TlI-type SnS, under biaxial strain of -1.5% in the (100) plane, other dimensions fixed / DFT (PBEsol) / average distance from each atom to its closest neighbor: 2.588 Å / shortest Sn–X distance (X in the first shell): 2.588 Å / distance from Sn to its farthest first-shell neighbor: 2.844 Å
BaCaSi4 in P-3m1 / DFT (PBE) / frequency of the lowest Γ-point optical mode (negative values denote imaginary frequencies): 93.76 cm-1
ordered Sn₀.₂₅Si₀.₇₅O₂ in P3m1, #156 / SCAN / CBM effective mass: 0.79 m0
CaCdCl4, sheet, -1.5% uniaxial strain in its plane, at right angles to a shortest lattice vector / revPBE+D3 / E_vac − E_CBM: 3.98 eV
LaYAl2O6 in I-42m, +1.6% uniaxial strain along [100] / DFT (PBEsol) / V/N: 10.5 Å³ per atom
calcite-type GaBO₃ in R3̄c, #167, under biaxial strain of +3% in the (101̄0) plane, other dimensions fixed / DFT-LDA / CBM effective mass: 0.54 m0
ScB₂N₃ in R32, #155, constrained to the AlB₂N₃ lattice / rVV10 / average distance from each atom to its closest neighbor: 1.578 Å / average distance from the Sc site to its 3 nearest neighbors: 1.939 Å
ordered Sn₀.₅Si₀.₅TiO₄ in Cmm2, #35 / r2SCAN+rVV10 / calculated smallest direct gap: 2.081 eV
In₂FeRu in P4/mmm, #123, at a pressure of 6 GPa / PW91 / DOS near EF (about ±0.2 eV): 1.137 states/eV per atom / Fermi-surface average of vF: 2.632 10⁵ m/s / electron spin polarization in an energy window around EF: -71.49 % / largest atomic spin magnetic moment: 2.039 Bohr magnetons
La2SSe2 in P-6m2, -1.5% biaxial strain in the (10-10) plane / PBE+D4 / strain energy: 3.282 meV atom⁻¹ / direction-averaged in-plane stress σip (positive for tension): -1.024 GPa
CsH₂PO₄ in P2₁/m, #11, -3% uniaxial deformation along [001] / r2SCAN meta-GGA / distance from P to its farthest first-shell neighbor: 1.580 Å / strain averaged over the two transverse directions: 0.898 %
ordered Ga₀.₅Al₀.₅P in P3m1, #156 / DFT-LDA (remark: without LO-TO splitting) / highest Γ-point phonon frequency: 454 cm-1